Calculated properties

| crystal | space group | system | method | remark | ΔE<sub>f</sub> [eV per atom] |
|---|---|---|---|---|---|
| CuSe<sub>3</sub>TiTl | P2<sub>1</sub>/m, No. 11 | - | r²SCAN | - | -0.9 |
| CuAgSbO3 | Pc | - | SevenNet-0+D3(BJ) (machine-learned potential) | - | -0.8 |
| Bi<sub>2</sub>InSe<sub>4</sub> | R-3m, No. 166 | - | r2SCAN+rVV10 | - | -0.4 |
| Au<sub>3</sub>Pd<sub>4</sub>Ta | I4/mmm, No. 139 | - | MS1 | doubtful: it includes the strain energy of another functional's geometry | -0.3 |
| CdI2-type Te<sub>2</sub>V | - | spins ferromagnetic | MS-PBEl | doubtful: it includes the strain energy of another functional's geometry | -0.4 |
| GaB2N2As | Fmm2 | - | LAK | doubtful: it includes the strain energy of another functional's geometry | -0.3 |
| AgAlO<sub>2</sub> | I-42d, No. 122 | - | rev-vdW-DF2 | - | -2.1 |
| Y4AuAsSe2 | Imma | - | PBEsol | - | -1.5 |
| CrGeRh<sub>2</sub> | I4/mmm, No. 139 | - | LDA | - | -0.3 |
| CoRu<sub>4</sub>Ta<sub>2</sub>W | C2/m, No. 12 | - | PBEsol | - | -0.1 |
| AgAlTi | P6<sub>3</sub>/mmc, No. 194 | - | SG4 | - | -0.2 |
| CuPt<sub>4</sub>U | F-43m, No. 216 | - | HSE06 | doubtful: it includes the strain energy of another functional's geometry | -0.5 |
| N<sub>2</sub>RuZr | C2/m, No. 12 | - | LDA | - | -1.4 |
| OSc<sub>3</sub>Zn | Cmcm, No. 63 | - | vdW-DF2 | doubtful: it includes the strain energy of another functional's geometry | -1.5 |
| Ca<sub>2</sub>N<sub>2</sub>S | C2/c, No. 15 | - | r²SCAN | - | -1.3 |
| Pb2AlNbO6 | Fm-3m | - | WC | doubtful: it includes the strain energy of another functional's geometry | -2.3 |